Calculated properties

| Crystal | Space group | System | Functional | Remark | Result |
|---|---|---|---|---|---|
| BeCd2S2Se | Imm2 | - | GGA-PBEsol | doubtful | εs 10 |
| HfRhNiCu | Pmmm | (001) in-plane biaxial strain of -0.8% | r2SCAN+rVV10 | - | cell volume per atom 14 Å³/atom |